Within DFT-PBEsol, WMoO6 [Pmm2] (remark: doubtful: the gap is so narrow that the bands may be inverted) is found to have a hole mass (harmonic mean over directions) of 1.649 m_e.
VW3CN3 [P3m1, no. 156] was studied in PET-MAD-S 1.6 (machine-learned potential), where its lowest optical phonon at the zone centre (negative if imaginary) equals 75.29 cm⁻¹.
Within PET-OMAD-S (machine-learned potential), VWCO [P3m1, no. 156] is found to have a lowest optical phonon at the zone centre (negative if imaginary) of 66.35 cm⁻¹.
Mo4Cr2TlO17 [P-3m1, no. 164] was studied in PBE+U, where its volume equals 15.7 Å³ per atom.